We ran GFN1-xTB (tight binding) on Pb7SSe5Te (space group R3m, no. 160) (+3% uniaxial deformation along [0001]) and found that its average volume per atom is 27 Å³ per atom.

We ran PBEsol+D3 on HgBe4S5 (space group I-4) and found that its average volume per atom is 16 Å³ per atom.

We ran r2SCAN-L on MgLi2SiS4 (space group I-42m, no. 121) and found that its average volume per atom is 20 Å³ per atom.

When IrCo3 (space group Pm-3m) is calculated with r2SCAN meta-GGA, the average volume per atom is 12 Å³ per atom.

When C4H7BrINTe2 (space group Cc, no. 9) (at 9 GPa) is calculated with r2SCAN meta-GGA, the average volume per atom is 12 Å³ per atom.

We ran PET-OMAD-S+D3(BJ) (machine-learned potential) on GaAs3Sb4Se4Te8 (space group Pm) and found that its average volume per atom is 26 Å³ per atom.

We ran rVV10 on COTe (space group R3m, no. 160) (-1% uniaxial deformation along [11-20]) and found that its average volume per atom is 26 Å³ per atom.

We ran r2SCAN+D3(BJ) on Zr4S2Se5Te (space group P3m1, no. 156) and found that its average volume per atom is 25 Å³ per atom.